First-principles data

PET-OMat-S (machine-learned potential) predicts that AgIn3 (P4/mmm) has a V/N of 24.4 Å³ per atom.